Calculated properties

compound; space group; functional; remark; effective mass of electrons [m_e]
monoclinic NSbTe; P2₁/c; HSE06+D3(BJ); doubtful; 0.60
rhombohedral ordered Mg₀.₅Hg₀.₅S; R3m; r2SCAN; -; 0.14
rhombohedral calcium zirconate; R3̄; r2SCAN+D3(BJ); -; 1.94
tetragonal potassium gold iodide (K₃AuI₂); I4/mmm; r2SCAN-L; -; 0.67
orthorhombic S₂SeSr₄Te; Cmmm; r2SCAN+rVV10; doubtful; 0.37
cubic cesium cadmium tin iodide (Cs₂CdSnI₆); Fm3̄m; r2SCAN; -; 0.20
cubic LiHfRhSn intermetallic; F4̄3m; LDA; -; 2.55
trigonal Cl₂Pb₂Te; P3̄m1; GLLB-SC; -; 0.32
KNa2H3F6; C2/m; r2SCAN+D4; -; 0.63
monoclinic PbSSeSn; P2/m; GAM; doubtful; 0.19
Cs2La2ZnCdSe6; Amm2; WC; -; 0.27
Mg4ZnS3Se2; R3m; PBEsol; -; 0.19